DFT results

formula & system & method & remark & initial-state contribution to the defect-induced Zr 3d binding-energy shift of an atom 2.2 Å from the defect's center [eV] & initial-state contribution to the defect-induced O 1s binding-energy shift of an atom 2.3 Å from the defect's center [eV] & initial-state contribution to the defect-induced Hf 4f binding-energy shift of an atom 2.4 Å from the defect's center [eV] & initial-state contribution to the defect-induced O 1s binding-energy shift of an atom 2.4 Å from the defect's center [eV] & initial-state contribution to the defect-induced Zr 3d binding-energy shift of an atom 2.5 Å from the defect's center [eV] & initial-state contribution to the defect-induced O 1s binding-energy shift of an atom 2.5 Å from the defect's center [eV] \\
\hline
orthorhombic Hf$_{0.5}$Zr$_{0.5}$O$_2$(100) slab supported on non-crystalline SiO$_2$ & O vacancy (charge +2; 4.5 Å into the orthorhombic Hf0.5Zr0.5O2 from the interface; nearest its centre are Zr at 2.2 Å, O at 2.3 Å and Hf at 2.4 Å) in a stack & PBEsol on HSE06 geometries & atoms' shifts narrowly missed their lab check; one small model of the interface; the alloy is an ordered stand-in; includes a wider rearrangement of the stack & 0.37 & 0.48 & 0.34 & 0.66 & 0.12 & 0.45 \\